LaYO2(O2) (No. 8), electron transport by r²SCAN with spin–orbit coupling → Seebeck coefficient at 600 K and a carrier concentration of 1e+18 cm⁻³ -738 μV/K, Seebeck coefficient at 600 K and a carrier concentration of 1e+19 cm⁻³ -540 μV/K, Seebeck coefficient at 600 K and a carrier concentration of 1e+20 cm⁻³ -344 μV/K, Seebeck coefficient at 600 K and a carrier concentration of 1e+21 cm⁻³ -165 μV/K
SrMg5Sb4 (No. 164), electron transport by HSE06 with spin–orbit coupling → Seebeck coefficient at 600 K and a carrier concentration of 1e+18 cm⁻³ -583 μV/K, Seebeck coefficient at 600 K and a carrier concentration of 1e+19 cm⁻³ -388 μV/K, Seebeck coefficient at 600 K and a carrier concentration of 1e+20 cm⁻³ -194 μV/K, Seebeck coefficient at 600 K and a carrier concentration of 1e+21 cm⁻³ -37 μV/K
NbO(PO4) (No. 33), electron transport by HSE06 with spin–orbit coupling → Seebeck coefficient at 600 K and a carrier concentration of 1e+18 cm⁻³ -718 μV/K, Seebeck coefficient at 600 K and a carrier concentration of 1e+19 cm⁻³ -520 μV/K, Seebeck coefficient at 600 K and a carrier concentration of 1e+20 cm⁻³ -320 μV/K, Seebeck coefficient at 600 K and a carrier concentration of 1e+21 cm⁻³ -112 μV/K
K2S3 (Cmc21), holes by HSE06 with spin–orbit coupling → Seebeck coefficient at 600 K and a carrier concentration of 1e+18 cm⁻³ 754 μV/K, Seebeck coefficient at 600 K and a carrier concentration of 1e+19 cm⁻³ 555 μV/K, Seebeck coefficient at 600 K and a carrier concentration of 1e+20 cm⁻³ 357 μV/K, Seebeck coefficient at 600 K and a carrier concentration of 1e+21 cm⁻³ 159 μV/K
RbBe2P3O10 (No. 15), electron transport by HSE06 with spin–orbit coupling → Seebeck coefficient at 600 K and a carrier concentration of 1e+18 cm⁻³ -503 μV/K, Seebeck coefficient at 600 K and a carrier concentration of 1e+19 cm⁻³ -308 μV/K, Seebeck coefficient at 600 K and a carrier concentration of 1e+20 cm⁻³ -131 μV/K
HgAu2F8 (No. 124), electron transport by HSE06 with spin–orbit coupling → Seebeck coefficient at 600 K and a carrier concentration of 1e+18 cm⁻³ -614 μV/K, Seebeck coefficient at 600 K and a carrier concentration of 1e+19 cm⁻³ -416 μV/K, Seebeck coefficient at 600 K and a carrier concentration of 1e+20 cm⁻³ -226 μV/K, Seebeck coefficient at 600 K and a carrier concentration of 1e+21 cm⁻³ -76 μV/K
orthorhombic Ca2Si, p-type conduction by r²SCAN with spin–orbit coupling (remark: The undoped crystal's own electrons and holes change the coefficient by 10 μV/K or more up to 10¹⁸ per cm³ at 600 K and up to 10¹⁹ at 900 K, and the second set's often at heavier doping and lower temperature too. Those values, of which some even have their sign reversed, hang on the gap, and on giving electrons and holes the same relaxation time. r2SCAN usually makes a gap too narrow. HSE06 gives these bands a gap of 0.71 eV) → Seebeck coefficient at 600 K and a carrier concentration of 1e+18 cm⁻³ 459 μV/K, Seebeck coefficient at 600 K and a carrier concentration of 1e+19 cm⁻³ 366 μV/K, Seebeck coefficient at 600 K and a carrier concentration of 1e+20 cm⁻³ 181 μV/K, Seebeck coefficient at 600 K and a carrier concentration of 1e+21 cm⁻³ 58 μV/K
elpasolite Rb2NaYF6 (No. 225), electron transport by r²SCAN with spin–orbit coupling → Seebeck coefficient at 600 K and a carrier concentration of 1e+18 cm⁻³ -497 μV/K, Seebeck coefficient at 600 K and a carrier concentration of 1e+19 cm⁻³ -301 μV/K, Seebeck coefficient at 600 K and a carrier concentration of 1e+20 cm⁻³ -126 μV/K
SrTiO3 (No. 99), electron transport by HSE06 with spin–orbit coupling → Seebeck coefficient at 600 K and a carrier concentration of 1e+18 cm⁻³ -654 μV/K, Seebeck coefficient at 600 K and a carrier concentration of 1e+19 cm⁻³ -457 μV/K, Seebeck coefficient at 600 K and a carrier concentration of 1e+20 cm⁻³ -273 μV/K, Seebeck coefficient at 600 K and a carrier concentration of 1e+21 cm⁻³ -129 μV/K
Bi8Te9 (No. 166), p-type conduction by HSE06 with spin–orbit coupling → Seebeck coefficient at 600 K and a carrier concentration of 1e+18 cm⁻³ -12 μV/K, Seebeck coefficient at 600 K and a carrier concentration of 1e+19 cm⁻³ -8 μV/K, Seebeck coefficient at 600 K and a carrier concentration of 1e+20 cm⁻³ 16 μV/K, Seebeck coefficient at 600 K and a carrier concentration of 1e+21 cm⁻³ 44 μV/K
BaZnSi (P63/mmc), holes by r²SCAN with spin–orbit coupling (remark: The undoped crystal's own electrons and holes change the coefficient by 10 μV/K or more up to 10²¹ per cm³ at 300 K, up to 10²¹ at 600 K and up to 10²¹ at 900 K, and the second set's often at heavier doping and lower temperature too. Those values, of which some even have their sign reversed, hang on the overlap, and on giving electrons and holes the same relaxation time. r2SCAN can close a real gap. HSE06 gives these bands no gap) → Seebeck coefficient at 600 K and a carrier concentration of 1e+18 cm⁻³ -2 μV/K, Seebeck coefficient at 600 K and a carrier concentration of 1e+19 cm⁻³ -1 μV/K, Seebeck coefficient at 600 K and a carrier concentration of 1e+20 cm⁻³ -1 μV/K, Seebeck coefficient at 600 K and a carrier concentration of 1e+21 cm⁻³ 11 μV/K
Ca2Ga2O5 (No. 46), p-type conduction by r²SCAN with spin–orbit coupling → Seebeck coefficient at 600 K and a carrier concentration of 1e+18 cm⁻³ 668 μV/K, Seebeck coefficient at 600 K and a carrier concentration of 1e+19 cm⁻³ 470 μV/K, Seebeck coefficient at 600 K and a carrier concentration of 1e+20 cm⁻³ 272 μV/K, Seebeck coefficient at 600 K and a carrier concentration of 1e+21 cm⁻³ 85 μV/K